At the LC-ωPBE-D3(BJ)/SMD//B3LYP-D4 level, the aqueous-phase hydrolysis of the Si-O linkage by H$_3$O⁺ in the Si(OH)F$_2$-OSi(OH)$_3$ cluster representing SiO$_2$ (3 additional explicit water molecules, 1 M etchant, associative mechanism) (remark: this method missed its lab check; the change with temperature is unreliable; probably too high, as the hydronium must stay beside the bond) shows a log10 of the Eyring rate constant per bond (s⁻¹) at 80 °C and 1 M etchant of 0.1 and a log10 of the Eyring rate constant per bond (s⁻¹) at 160 °C and 1 M etchant of 0.4.
At the ωB97M-V/C-PCM//B3LYP-D4 level, Si-O bond breaking by H$_2$SO$_4$(aq) in SiO$_2$ modeled as a SiF$_3$-OSi(OH)$_3$ cluster (associative route in 1 M pre-associated etchant with 3 extra explicit solvent waters) (remark: this method missed its lab check; the change with temperature is unreliable) shows a common logarithm of the transition-state theory (TST) rate per bond per second with 1 molar pre-associated etchant at 80 °C of 1.8 and a common logarithm of the transition-state theory (TST) rate per bond per second with 1 molar pre-associated etchant at 160 °C of 1.8.
According to LC-ωPBE-D3(BJ)/SMD//B3LYP-D4, Al-Sb bond breaking by HBr(aq) in AlSb modeled as an Al(OH)$_2$(H$_2$O)-SbH$_2$ cluster (reactants plus 3 explicit H2O, preformed etchant complex conc. 1 M, incoming group attaches to the metal first) (remark: this method missed its lab check; the change with temperature is unreliable; the metal has fewer neighbors than in many solids, so may react far more easily than its film; the metal may hold too few waters; ωB97M-V's barriers on metals are below measured ones) has a common logarithm of the transition-state theory (TST) rate per bond per second with 1 molar pre-associated etchant at 80 °C of 6.4.
According to ωB97M-V/C-PCM//B3LYP-D4, the aqueous-phase hydrolysis of the Si-N linkage by H$_3$O⁺ in the Si(CH$_3$)(NH$_2$)$_2$-NHSiH$_3$ cluster representing SiCN (3 additional explicit water molecules, 1 M etchant, associative mechanism) (remark: this method missed its lab check; the change with temperature is unreliable; probably overstates the barrier, as another protonated group would leave first; ωB97M-V's Si-N barriers are far below those from measured etch rates) has a log10 of the Eyring rate constant per bond (s⁻¹) at 80 °C and 1 M etchant of 1.8 and a log10 of the Eyring rate constant per bond (s⁻¹) at 160 °C and 1 M etchant of 3.6.